SnCu2S2Se in Cmc2_1, #36, (110)-oriented surface, t_film = 11.6 Å by PET-OMat-S (machine-learned potential) => specific surface energy 0.4 J m⁻²